DFT results

r²SCAN predicts that InCa₃O (Pm3̄m, No. 221) (remark: the magnetic order is undecided) has a net moment of 0.1 μB per atom. r2SCAN+rVV10 predicts that magnetoplumbite-type Al₁₂SrO₁₉ has a net moment of 0.0 μB per atom.